Computed values

cubic TiC in Fm-3m (lattice fixed to that of VC) was studied in revPBE, where its bulk modulus B_0 equals 391 GPa. As measured, unstrained TiC (Fm-3m) has a bulk modulus of 240 GPa.
cubic Ru in Fm-3m was studied in GFN1-xTB (tight binding), where its bulk modulus B_0 equals 214 GPa. When Ru (hcp, P63/mmc) is measured, the bulk modulus is 327 GPa.
orthorhombic PdAg5Sn2 in Pmm2 was studied in PET-OMat-S (machine-learned potential), where its bulk modulus B_0 equals 80 GPa.
trigonal CoAuCu in P3m1 was studied in EAM (force field), where its bulk modulus B_0 equals 147 GPa.
Pd in Fm-3m was studied in PBE, where its bulk modulus B_0 equals 170 GPa. In the lab, it shows a bulk modulus of 195 GPa.
Within GFN1-xTB (tight binding), orthorhombic TaW2MoSe8 in Pmm2 is found to have a bulk modulus B_0 of 54 GPa.
InScSe3 in P63/mmc was studied in PBE, where its bulk modulus B_0 equals 54 GPa.
trigonal SnBrI in P3m1 (lattice fixed to that of PbBrI) was studied in rev-vdW-DF2, where its bulk modulus B_0 equals 12 GPa.
InAlS3 in P63/mmc was studied in LDA, where its bulk modulus B_0 equals 89 GPa.
cubic PtTi2 in Fm-3m was studied in PBEsol, where its bulk modulus B_0 equals 148 GPa.
tetragonal ScYN2 in P4/mmm (lattice fixed to that of ScInN2) was studied in PBE, where its bulk modulus B_0 equals 231 GPa.
wurtzite MgTe was studied in PET-OMat-S (machine-learned potential), where its bulk modulus B_0 equals 33 GPa.